Computed values

Ti3Pt3Ge2Si [Imm2], +1.6% biaxial strain in the (001) plane, other dimensions held by HSE06 hybrid DFT → computed band gap 1.58 eV
Ta4NbGa3 [I4/mmm] by GGA-PBEsol → computed band gap 0.00 eV